CdMgSe (Cd fraction 0.114) in P6₃mc, statistically disordered mixed crystal | r2SCAN+rVV10 | mixing energy 1.0 meV atom⁻¹ | Ω (regular solution model) 0.019 eV per shared site | theoretical density 3.58 g/cc | volume expansion relative to Vegard's rule 0.0 %